DFT results

PBE+D3(BJ) run on In8 S1 Se5 Te2, 2D sheet, uniaxial ΔL/L0 = +1.5% along the in-plane direction orthogonal to a shortest lattice vector finished: orientationally averaged effective hole mass (harmonic average) = 0.273 m₀
DFT (PBE) run on Nb1 O4 Y1 [Cmmm] finished: orientationally averaged effective hole mass (harmonic average) = 2.359 m₀, shear modulus (VRH average) = 76.03 GPa, polycrystalline Young's modulus (Hill) = 198.2 GPa
DFT (PBEsol) run on Li5TaO5 [C2/m] (remark: doubtful) finished: orientationally averaged effective hole mass (harmonic average) = 1.829 m₀
vdW-DF-cx run on InGaO3 [R32] (remark: doubtful) finished: orientationally averaged effective hole mass (harmonic average) = 2.586 m₀
DFT (PBE) run on Mg5MnSe2Te4 [Cm] finished: orientationally averaged effective hole mass (harmonic average) = 0.479 m₀, largest atomic spin magnetic moment = 4.263 μB
DFT (PBE) run on Ga4 N6 Sc1 Y1 [Cm] (remark: doubtful) finished: orientationally averaged effective hole mass (harmonic average) = 1.484 m₀
DFT-LDA run on Pb3 S2 Se2 Zn1 [I4/mmm] (remark: doubtful: the gap is so narrow that the bands may be inverted) finished: orientationally averaged effective hole mass (harmonic average) = 0.152 m₀
GLLB-SC run on Li2 Se4 Sn1 Zn1 [I-4], (001) in-plane biaxial strain of +2% finished: orientationally averaged effective hole mass (harmonic average) = 0.518 m₀
GLLB-SC run on Cd1 Mg3 S1 Se3 [R3m] finished: orientationally averaged effective hole mass (harmonic average) = 0.570 m₀
optB88-vdW run on Mg1 S2 Sn1 [P4/nmm], at 6 gigapascals finished: orientationally averaged effective hole mass (harmonic average) = 0.669 m₀
PBEsol+D3 run on Ga4 S1 Se1 Te2 [P3m1] (remark: doubtful: the gap is so narrow that the bands may be inverted) finished: orientationally averaged effective hole mass (harmonic average) = 0.211 m₀
DFT (PBE) run on O6 Pb1 Sr1 Ti2 [Pmm2], at 12 gigapascals (remark: doubtful) finished: orientationally averaged effective hole mass (harmonic average) = 0.869 m₀